Computed values

Compound  Symmetry  Theory  Remark  Result  lab value
V2Tc2O9  No. 71  r2SCAN+U  -  max. atomic moment 1.11 μB; saturation magnetization 0.00 T; energy of the lowest non-ferromagnetic order relative to the ferromagnetic state -236 meV per magnetic atom  -
chromium ferrite  No. 74  r2SCAN+U  -  density ρ 5.10 g/cm³; decomposition energy (negative if stable) 13 meV/atom  -
Na4BiNiO6  No. 5  r2SCAN+U  the magnetic order is undecided  magnetic moment per atom 0.1 μB/atom  -
Sm2MoSiO8  No. 119  a learned potential, quasi-harmonic to first order, on a structure that the potential relaxed and DFT didn't  -  orientationally averaged coefficient of linear thermal expansion α at room temperature from a machine-learned interatomic potential 1.2 10⁻⁶/K; mean linear thermal expansion coefficient from 300 to 1000 K predicted by a machine-learning potential 2.1 10⁻⁶/K; Grüneisen parameter γ at room temperature (MLIP) 0.22; (∂P/∂T)_V at room temperature from a machine-learned interatomic potential 0.48 MPa/K; a-axis CTE at room temperature (MLIP) -1.7 10⁻⁶/K; b-axis CTE at room temperature (ML potential) -1.7 10⁻⁶/K  -
LaOs2B2  Fddd  r2SCAN  -  B p partial density of states at the Fermi level 0.044 per eV per atom of any kind  -
MnAuTe2  No. 122  r2SCAN  -  density ρ 6.96 g/cm³; E_coh 3.04 eV atom⁻¹; DOS at the Fermi level 0.37 per eV per atom  -
cobalt(II) oxide  No. 136  r2SCAN+U  -  max. atomic moment 2.45 μB; saturation magnetization 0.00 T; energy of the lowest non-ferromagnetic order relative to the ferromagnetic state -52.4 meV per magnetic atom  CoO (Fm-3m): ordered moment 3.8 μB (for Co, bulk)
δ-aluminium oxyhydroxide  No. 31  an optimally tuned hybrid (PBE-based)  -  computed Eg^dir − Eg (optimally tuned hybrid) 0.00 eV; tuned amount of Fock exchange in the short range 35.0 %; second central moment of the Wannier function used in the tuning procedure 0.88 Å²  -
Fe2Co4GaSi  No. 123  r2SCAN  -  heat of formation -0.4 eV atom⁻¹  -
AgFeOBr2  No. 29  r2SCAN+U+rVV10  -  atomic volume 23 Å³/atom  -
KRhSn2S6  P-31m  r2SCAN  -  heat of formation -0.8 eV atom⁻¹  -
RbMg2Se2Br  Pmc21  r2SCANh  -  computed band gap 3.9 eV  -